Computed values

alpha-cristobalite SiO₂ (101) surface carrying 4.9 × 10¹⁴ single silanols/cm², band of the O-H stretch of weakly hydrogen-bonded OH bonded to Si (2 modes per cell) at the reacting site after the step O-H* + SiMe3(NMe2) → O-SiMe3* + HNMe2, cell covering 1.6 square nanometres / HSE06-D3(BJ) (remark: not checked against measurements; the product may have lower forms) / integrated IR absorption intensity per cell, polarised along the surface normal: 91 km/mol